Within PBE+D3(BJ), LiNaSSe (P3m1) (remark: doubtful: it includes the strain energy of another functional's geometry) is found to have a ΔE<sub>mix</sub> vs. P3m1 NaLiS<sub>2</sub> and P3m1 NaLiSe<sub>2</sub> of 12.41 meV/atom.